First-principles data

| Crystal | Space group | System | Functional | Remark | ²⁹Si Fermi contact term [MHz] | ²⁹Si anisotropic hyperfine parameter b (with A∥ = a + 2b) [MHz] |
|---|---|---|---|---|---|---|
| diamond cubic Si | Fd-3m | Zn on Si's site next to interstitial C, charge -1, spin 1/2, about C2v symmetry, nucleus: Si with 1 Zn at 2.29 Å and 3 Si at 2.32 to 2.33 Å, 3.5 Å from the atom with the most spin, mean of 2 alike | DD-PBE0 on HSE06 geometries | a lower, rearranged state exists; the isotropic part lacks core polarization | -58.3 | -4.64 |